PBEsol run on fluorite-type AuAl₂, uniaxial strain ε = -1.6% along [001] finished: DOS within ~0.2 eV of EF = 0.300 states/eV per atom, mean magnitude of the group velocity on the Fermi surface = 10.95 10⁵ m/s, strain energy = 1.079 meV per atom, uniaxial stress σ (positive in tension) = -1.270 GPa
PBE run on PdAuAgBi (R3̄m), at a pressure of 5 GPa finished: DOS within ~0.2 eV of EF = 0.298 states/eV per atom
LAK run on Fe3Co2Mn (P-3m1) finished: DOS within ~0.2 eV of EF = 0.548 states/eV per atom, spin polarization near the Fermi level = -60.25 %, maximum local spin moment = 2.997 μ_B
LDA run on Na₃Au₂ (P4/mmm), at a pressure of 2 GPa finished: DOS within ~0.2 eV of EF = 0.227 states/eV per atom
LDA run on SbNbBi₂Br₂ (P6̄m2), lattice parameters set to SbNbBi₂I₂ values finished: DOS within ~0.2 eV of EF = 0.744 states/eV per atom
r2SCAN+rVV10 run on ZrMoSe₃Te (P3m1) finished: DOS within ~0.2 eV of EF = 0.338 states/eV per atom
PBE run on SrPd2As2 (I4/mmm), on the lattice of SrFe2As2 finished: DOS within ~0.2 eV of EF = 0.811 states/eV per atom, Drude plasma energy ħω_p averaged over directions = 4.675 eV, free-carrier plasma energy in the ab plane = 3.658 eV, c-axis Drude plasma frequency = 6.229 eV, direction-averaged resistivity scaling figure of merit (ρ0λ) = 11.12 10⁻¹⁶ Ω m², in-plane ρ0 × λ (⊥ c) = 15.83 10⁻¹⁶ Ω m²
r2SCAN+rVV10 run on CSi₇ (R3) finished: DOS within ~0.2 eV of EF = 0.095 states/eV per atom
r²SCAN run on Heusler MnCo2Si (Fm-3m) finished: DOS within ~0.2 eV of EF = 0.276 states/eV per atom, mean magnitude of the group velocity on the Fermi surface = 5.730 10⁵ m/s, spin polarization near the Fermi level = 98.91 %, maximum local spin moment = 3.165 μ_B [experimental value: ordered moment = 3.6 μB (L21, for Mn)]
r²SCAN run on Nb₂CO (P3m1), lattice parameters set to Nb₂CN values finished: DOS within ~0.2 eV of EF = 0.311 states/eV per atom, mean magnitude of the group velocity on the Fermi surface = 2.771 10⁵ m/s
r2SCAN+rVV10 run on CoPt₂NiSi₄ (Pm) finished: DOS within ~0.2 eV of EF = 0.280 states/eV per atom
RPBE run on δ-HfN finished: DOS within ~0.2 eV of EF = 0.318 states/eV per atom, mean magnitude of the group velocity on the Fermi surface = 10.48 10⁵ m/s
LDA run on Bi₂RuFeO₆ (R3) finished: DOS within ~0.2 eV of EF = 0.781 states/eV per atom, spin polarization near the Fermi level = 15.79 %, maximum local spin moment = 3.534 μ_B
r²SCAN run on Hf₃Ta₃C₄ (P3m1) finished: DOS within ~0.2 eV of EF = 0.409 states/eV per atom
PBEsol run on LiAg₂H₆ (P321), +3% equibiaxial strain in (101̄0) finished: DOS within ~0.2 eV of EF = 0.114 states/eV per atom, strain energy = 3.729 meV per atom, average in-plane stress (σxx + σyy)/2 (tensile > 0) = 2.485 GPa
LAK run on Ag₅AuIn₂ (C222), +1.6% strain along the [010] axis, no transverse cell relaxation (remark: doubtful: the k-mesh, or the interpolation on it, may be too coarse) finished: DOS within ~0.2 eV of EF = 0.280 states/eV per atom